DFT results

According to LAK on r2SCAN geometries, a Zn atom (bonded to 4 O; 2.93 Å from the defect) at an O vacancy holding one H (charge -1; as H on metal; the missing O was bonded to 1 In, 2 Ga and 1 Zn; nearest metals Ga at 1.8 Å, In at 2.5 Å, Ga at 2.5 Å, Zn at 2.7 Å and Zn at 2.9 Å) in a-InGaZnO₄ at a low density of 5.53 g/cm³ (remark: such values missed their lab check; a learned potential made the glass; it may ionize in a larger cell; metals trap two of the electrons, and in HSE06 such forms are almost never as stable as charge +1; includes a lasting rearrangement of the glass) has a quadrupole coupling C_Q of ⁶⁷Zn of 30.2 MHz.
At the r2SCAN with semicore states level, a Zn atom (bonded to 4 O at 1.93 to 2.09 Å) (the higher in coupling of 2 such) in a-In–Ga–Zn–O with cation ratio In:Ga:Zn = 1:1:2 (non-defective cell, melt-quench realization 6) (remark: such values missed their lab check; a learned potential made the glass) shows a quadrupole coupling C_Q of ⁶⁷Zn of 33.1 MHz.
At the LAK on r2SCAN geometries level, a Zn atom (bonded to 5 O at 1.95 to 2.14 Å) in amorphous ternary oxide containing gallium and zinc in a mole ratio of 5 to 1 (non-defective cell, melt-quench realization 2) (remark: such values missed their lab check; a learned potential made the glass) shows a quadrupole coupling C_Q of ⁶⁷Zn of 27.9 MHz.
At the LAK on r2SCAN geometries level, a Zn atom (bonded to 4 O at 1.89 to 2.08 Å) in amorphous ternary oxide containing indium and zinc in a mole ratio of 1 to 3 (non-defective cell, melt-quench realization 2) (remark: such values missed their lab check; a learned potential made the glass) shows a quadrupole coupling C_Q of ⁶⁷Zn of -25.2 MHz.
According to HSE06 on r2SCAN geometries, a Zn atom (neighbours O at 1.94, 1.96, 1.97 and 2.13 Å; nearest metal Ga at 2.79 Å; 2.54 Å from the defect) at interstitial H (charge +1; as a hydroxyl; nearest metals Zn at 2.5 Å, Zn at 2.5 Å, Zn at 2.5 Å, In at 2.6 Å and Zn at 3.1 Å) in a-In–Ga–Zn–O with cation ratio In:Ga:Zn = 1:3:6 (remark: such values missed their lab check; a learned potential made the glass) has a quadrupole coupling C_Q of ⁶⁷Zn of 23.4 MHz and a field-gradient asymmetry η of 0.30.
At the LAK on r2SCAN geometries level, a Zn atom (bonded to 4 O; 3.65 Å from the defect) at an O vacancy holding one H (charge +1; as H on metal; the missing O was bonded to 2 Ga and 2 Zn; nearest metals Zn at 1.8 Å, Zn at 2.0 Å, Ga at 2.5 Å, Zn at 3.0 Å and Ga at 3.0 Å) in amorphous ternary oxide containing gallium and zinc in a mole ratio of 1 to 1 (remark: such values missed their lab check; a learned potential made the glass) shows a quadrupole coupling C_Q of ⁶⁷Zn of -20.6 MHz.
At the HSE06 on r2SCAN geometries level, a Zn atom (bonded to 4 O; 3.18 Å from the defect) at an O vacancy holding two H (charge +2; as one H on metal and a hydroxyl; the missing O was bonded to 3 In; nearest metals In at 2.0 Å, In at 2.3 Å, In at 2.6 Å, In at 2.9 Å and In at 3.3 Å) in amorphous In-Ga-Zn oxide (In:Ga:Zn = 5:1:6) (remark: such values missed their lab check; a learned potential made the glass) shows a quadrupole coupling C_Q of ⁶⁷Zn of -10.7 MHz.
According to LAK on r2SCAN geometries, a Zn atom (bonded to 4 O; 3.30 Å from the defect) at an O vacancy holding one H (charge -1; as H on metal; the missing O was bonded to 2 Ga and 1 Zn; nearest metals Ga at 1.7 Å, Zn at 1.8 Å, Ga at 2.5 Å, Zn at 3.1 Å and Zn at 3.3 Å) in amorphous ternary oxide containing gallium and zinc in a mole ratio of 1 to 5 (remark: such values missed their lab check; a learned potential made the glass; metals trap two of the electrons, and in HSE06 such forms are almost never as stable as charge +1) has a quadrupole coupling C_Q of ⁶⁷Zn of -9.8 MHz.
According to HSE06 on r2SCAN geometries, a Zn atom (bonded to 4 O at 1.92 to 2.08 Å) in amorphous In-Ga-Zn oxide (In:Ga:Zn = 1:3:2) (defect-free, quenched sample 3) (remark: such values missed their lab check; a learned potential made the glass) has a quadrupole coupling C_Q of ⁶⁷Zn of 17.6 MHz.
At the r2SCAN meta-GGA level, a Zn atom (bonded to 4 O at 1.92 to 2.06 Å) in a-In–Ga–Zn–O with cation ratio In:Ga:Zn = 10:1:1 (non-defective cell, melt-quench realization 2) (remark: such values missed their lab check; a learned potential made the glass) shows a quadrupole coupling C_Q of ⁶⁷Zn of 20.7 MHz and a field-gradient asymmetry η of 0.69.
According to r2SCAN meta-GGA, a Zn atom (bonded to 4 O; to 5 O without the defect; 2.11 Å from the defect) at interstitial H (charge -1; as a hydroxyl; nearest metals Zn at 2.1 Å, Zn at 2.3 Å, Ga at 2.3 Å, In at 2.7 Å and In at 3.0 Å) in a-In–Ga–Zn–O with cation ratio In:Ga:Zn = 2:1:1 (remark: such values missed their lab check; a learned potential made the glass; it may ionize in a larger cell; metals trap two of the electrons, and in HSE06 such forms are almost never as stable as charge +1) has a quadrupole coupling C_Q of ⁶⁷Zn of 21.9 MHz and a field-gradient asymmetry η of 0.79.
At the HSE06 on r2SCAN geometries level, a Zn atom (bonded to 4 O at 1.99 to 2.10 Å) in amorphous In-Ga-Zn oxide (In:Ga:Zn = 2:2:1) (defect-free, quenched sample 5) (remark: such values missed their lab check; a learned potential made the glass) shows a quadrupole coupling C_Q of ⁶⁷Zn of -15.2 MHz.
According to HSE06 on r2SCAN geometries, a Zn atom (bonded to 4 O; 3.94 Å from the defect) at an O vacancy (charge +2; the missing O was bonded to 3 In and 1 Zn; nearest metals Zn at 2.1 Å, In at 2.2 Å, In at 2.5 Å, In at 2.7 Å and Zn at 3.4 Å) in amorphous ternary oxide containing indium and zinc in a mole ratio of 1 to 1 (remark: such values missed their lab check; a learned potential made the glass) has a quadrupole coupling C_Q of ⁶⁷Zn of -7.5 MHz.
According to HSE06 on r2SCAN geometries, a Zn atom (bonded to 4 O; 3.45 Å from the defect) at interstitial H (charge -1; as H on metal; nearest metals Zn at 1.6 Å, Zn at 1.7 Å, Zn at 2.4 Å, Zn at 2.6 Å and Zn at 3.1 Å) in amorphous In-Zn oxide (In:Zn = 1:5) (remark: such values missed their lab check; a learned potential made the glass; usually not the lowest form at this charge) has a quadrupole coupling C_Q of ⁶⁷Zn of -10.2 MHz.
At the HSE06 on r2SCAN geometries level, a Zn atom (bonded to 4 O at 1.93 to 2.09 Å) in amorphous In-Ga-Zn oxide (In:Ga:Zn = 2:1:2) (defect-free, quenched sample 4) (remark: such values missed their lab check; a learned potential made the glass) shows a quadrupole coupling C_Q of ⁶⁷Zn of -28.7 MHz.
According to LAK on r2SCAN geometries, a Zn atom (bonded to 4 O; 2.62 Å from the defect) at interstitial H (charge -1; as a hydroxyl; nearest metals Ga at 2.4 Å, Zn at 2.6 Å, In at 2.8 Å, In at 2.9 Å and Ga at 3.2 Å) in a-In–Ga–Zn–O with cation ratio In:Ga:Zn = 1:4:1 (remark: such values missed their lab check; a learned potential made the glass; metals trap two of the electrons, and in HSE06 such forms are almost never as stable as charge +1) has a quadrupole coupling C_Q of ⁶⁷Zn of 25.8 MHz.
According to r2SCAN meta-GGA, a Zn atom (bonded to 5 O; 2.36 Å from the defect) at interstitial H (charge -1; as a hydroxyl; nearest metals Zn at 2.4 Å, In at 2.6 Å, In at 2.6 Å, In at 3.0 Å and In at 3.0 Å) in a-In–Ga–Zn–O with cation ratio In:Ga:Zn = 4:2:3 (remark: such values missed their lab check; a learned potential made the glass; it may ionize in a larger cell; metals trap two of the electrons, and in HSE06 such forms are almost never as stable as charge +1; includes a lasting rearrangement of the glass) has a quadrupole coupling C_Q of ⁶⁷Zn of -10.7 MHz and a field-gradient asymmetry η of 0.85.
According to HSE06 on r2SCAN geometries, a Zn atom (bonded to 4 O; 3.46 Å from the defect) at interstitial H (charge -1; as a hydroxyl; nearest metals Zn at 2.4 Å, In at 2.5 Å, In at 2.6 Å, In at 2.9 Å and In at 3.1 Å) in amorphous In-Ga-Zn oxide (In:Ga:Zn = 5:1:3) (remark: such values missed their lab check; a learned potential made the glass; it may ionize in a larger cell; metals trap two of the electrons, and in HSE06 such forms are almost never as stable as charge +1; includes a lasting rearrangement of the glass) has a quadrupole coupling C_Q of ⁶⁷Zn of -16.2 MHz.
At the r2SCAN meta-GGA level, a Zn atom (bonded to 4 O; 2.68 Å from the defect) at interstitial H (charge +1; as a hydroxyl; nearest metals In at 2.6 Å, Zn at 2.7 Å, In at 2.7 Å, Ga at 2.7 Å and In at 2.8 Å) in a-In–Ga–Zn–O with cation ratio In:Ga:Zn = 3:1:1 (remark: such values missed their lab check; a learned potential made the glass) shows a quadrupole coupling C_Q of ⁶⁷Zn of -14.4 MHz and a field-gradient asymmetry η of 0.72.